Computed values

Formula  System  Functional  Remark  Shortest Ga–As bond length [Å]  Distance from Ga to its farthest bonded As neighbor [Å]  Ga–C bond length to the adsorbate [Å]
pristine GaAs (110) facet  surface Ga atom (bonded to 3 As, and to C of the adsorbate; 0.1 Å below the adsorbate-free surface's top heavy atom) beside reacted InMe3 (split into C2H6In (on As) and CH3 (on Ga)), coverage 0.74 × 10¹⁴ cm⁻²  r2SCAN+rVV10  other products may be lower  2.45  2.55  1.97